{"compound": "AlTe₂Zr₆", "space_group": "P31m", "system": "neutral interstitial aluminum, vs. pure elements, 27 atoms/cell", "method": "GGA-PBEsol", "formation energy E_f [eV]": 2.63}
{"compound": "In2S3", "space_group": "Fddd", "system": "neutral S vacancy (site 1 of 2), 40-atom cell, S-rich", "method": "GGA-PBEsol", "formation energy E_f [eV]": 1.90}
{"compound": "AgCa₂Ga₆Sn", "space_group": "P-4m2", "system": "neutral tin on the gallium site (site 3 of 4), vs. pure elements, 30 atoms/cell", "method": "optB88-vdW", "remark": "doubtful: it includes the strain energy of another functional's geometry", "formation energy E_f [eV]": 1.11}
{"compound": "Nb₃Ti₄", "space_group": "P2₁/m", "system": "neutral titanium on the niobium site (site 1 of 3), 28-atom host supercell, Nb-rich regime", "method": "HSE", "remark": "doubtful: it includes the strain energy of another functional's geometry", "formation energy E_f [eV]": -0.09}
{"compound": "Al₂NiRh", "space_group": "P4/mmm", "system": "neutral rhodium on the aluminum site (site 1 of 2), vs. pure elements, 24 atoms/cell", "method": "MACE-MPA-0 (machine-learned potential)", "formation energy E_f [eV]": 1.83}
{"compound": "Ag₄Cu", "space_group": "C2/m", "system": "neutral silver vacancy, 30-atom host supercell, Cu-rich regime", "method": "optB88-vdW", "remark": "doubtful: it includes the strain energy of another functional's geometry", "formation energy E_f [eV]": 0.81}
{"compound": "ordered BaIn₀.₅Ga₁.₅", "space_group": "Fmmm", "system": "neutral indium vacancy, vs. pure elements, 24 atoms/cell", "method": "GGA-PBEsol", "formation energy E_f [eV]": 1.45}
{"compound": "Fe₂Ni₇", "space_group": "P-62m", "system": "neutral iron vacancy, 27-atom host supercell, Ni-rich regime", "method": "GGA-PBEsol", "formation energy E_f [eV]": 1.26}
{"compound": "AlInLi₂Se₄", "space_group": "I-42m", "system": "neutral lithium vacancy, vs. pure elements, 40 atoms/cell", "method": "r²SCAN+rVV10", "formation energy E_f [eV]": 3.48}
{"compound": "Ti6VSb2", "space_group": "P-62m", "system": "neutral Sb-on-Ti antisite (13-fold site), 27-atom cell, from the pure elements", "method": "HSE", "remark": "doubtful: it includes the strain energy of another functional's geometry", "formation energy E_f [eV]": 1.39}
{"compound": "Al₂As₇In₅", "space_group": "I-4m2", "system": "neutral indium on the aluminum site, vs. pure elements, 28 atoms/cell", "method": "r²SCAN+D3(BJ)", "formation energy E_f [eV]": 0.40}
{"compound": "CsCu₃K₂Sb₂", "space_group": "R-3m", "system": "neutral potassium on the cesium site, vs. pure elements, 32 atoms/cell", "method": "PET-OMat-S (machine-learned potential)", "formation energy E_f [eV]": 0.13}
{"compound": "ScCu6O8", "space_group": "Fm-3m", "system": "neutral Cu interstitial, 60-atom cell, from the pure elements", "method": "r²SCAN", "formation energy E_f [eV]": 1.93}
{"compound": "GeO₈Ti₂Zr", "space_group": "C222", "system": "neutral oxygen vacancy (next to 2 Ti and 1 Zr), vs. pure elements, 72 atoms/cell", "method": "r²SCAN", "formation energy E_f [eV]": 5.77}
{"compound": "Al₂GaY₈", "space_group": "P-1", "system": "neutral gallium on the aluminum site, vs. pure elements, 33 atoms/cell", "method": "GGA-PBEsol", "remark": "doubtful: it relaxed to a cell whose proportions differ from the given one's by over 8%", "formation energy E_f [eV]": -0.47}
{"compound": "K₂NbO₆Ru", "space_group": "Fm-3m", "system": "neutral interstitial hydrogen, vs. pure elements, 40 atoms/cell", "method": "r²SCAN", "remark": "doubtful", "formation energy E_f [eV]": -0.46}
{"compound": "NiAl6", "space_group": "R-3", "system": "neutral Al vacancy, 63-atom cell, Ni-rich", "method": "HSE", "remark": "doubtful: it includes the strain energy of another functional's geometry", "formation energy E_f [eV]": 0.54}
{"compound": "MgO₇Zn₆", "space_group": "Imm2", "system": "neutral interstitial oxygen, vs. pure elements, 28 atoms/cell", "method": "r²SCAN+rVV10", "formation energy E_f [eV]": 1.59}
{"compound": "I₆LaNa₂Tl", "space_group": "R3", "system": "neutral lanthanum on the sodium site (site 2 of 2), vs. pure elements, 30 atoms/cell", "method": "r²SCAN", "formation energy E_f [eV]": 1.01}
{"compound": "K₃Nb₂O₉Ti", "space_group": "P-3m1", "system": "neutral potassium vacancy (site 1 of 2), vs. pure elements, 30 atoms/cell", "method": "MS1", "remark": "doubtful: it includes the strain energy of another functional's geometry", "formation energy E_f [eV]": 4.64}
{"compound": "AsGe₅La₈", "space_group": "I-4", "system": "neutral germanium vacancy (site 1 of 2), vs. pure elements, 28 atoms/cell", "method": "r²SCAN+SOC", "remark": "doubtful: it includes the strain energy of another functional's geometry", "formation energy E_f [eV]": 3.00}
{"compound": "Ir₂PtRh", "space_group": "P4/mmm", "system": "neutral platinum on the rhodium site, vs. pure elements, 32 atoms/cell", "method": "BEEF-vdW", "remark": "doubtful: it includes the strain energy of another functional's geometry", "formation energy E_f [eV]": 0.38}
{"compound": "NbSi₂TaY₂", "space_group": "P-4m2", "system": "neutral interstitial tantalum, vs. pure elements, 24 atoms/cell", "method": "DFT-LDA", "remark": "doubtful: it includes the strain energy of another functional's geometry", "formation energy E_f [eV]": 3.79}
{"compound": "AlLa₂Ni₄P₃", "space_group": "P-4m2", "system": "neutral phosphorus vacancy (4-fold site), vs. pure elements, 30 atoms/cell", "method": "DFT-LDA", "remark": "doubtful: it includes the strain energy of another functional's geometry", "formation energy E_f [eV]": 3.60}